First-principles data

1. Mn3 O6 W1 (R3, #146), transition: either: HSE06 fit to orders θ<sub>CW</sub> (HSE06, fit to magnetic configurations) -246 K
2. Ti3O5 (Cmc21), transition: Néel: HSE06 fit to orders θ<sub>CW</sub> (HSE06, fit to magnetic configurations) -28 K
3. O2 V1 (C2/c, #15), transition: Curie: HSE06 fit to orders θ<sub>CW</sub> (HSE06, fit to magnetic configurations) -5 K [measured: O2 V1 (rutile, P42/mnm): Curie-Weiss temperature -720 K (magnetic susceptibility)]
4. Ir1 O5 Sr2 (Pnma, #62), transition: Néel: HSE06 fit to orders (remark: from a doubtful fit) θ<sub>CW</sub> (HSE06, fit to magnetic configurations) -131 K
5. Ca2 Co1 O4 (P2<sub>1</sub>/c, #14), transition: Néel: HSE06 fit to orders (remark: from a doubtful fit) θ<sub>CW</sub> (HSE06, fit to magnetic configurations) -8 K
6. Co2 O7 V2 (Fdd2, #43), transition: either: HSE06 fit to orders θ<sub>CW</sub> (HSE06, fit to magnetic configurations) 23 K
7. Cu1 Mn3 O4 (C2/m, #12), transition: Néel: HSE06 fit to orders θ<sub>CW</sub> (HSE06, fit to magnetic configurations) -755 K
8. Cu1 Fe1 O2 (R3c, #161), transition: either: HSE06 fit to orders θ<sub>CW</sub> (HSE06, fit to magnetic configurations) -972 K
9. Cu8Al4CrGeO14 (Cm), transition: Néel: HSE06 fit to orders θ<sub>CW</sub> (HSE06, fit to magnetic configurations) -152 K
10. FeGaRh2O6 (P-6m2), transition: Néel: HSE06 fit to orders θ<sub>CW</sub> (HSE06, fit to magnetic configurations) -1591 K